First-principles data

| formula | symmetry | functional | average Mg Bader charge [e] | average Au Bader charge [e] | average Ga Bader charge [e] |
|---|---|---|---|---|---|
| Mg2AuGa | Fm-3m | r²SCAN | 1.60 | -2.10 | -1.09 |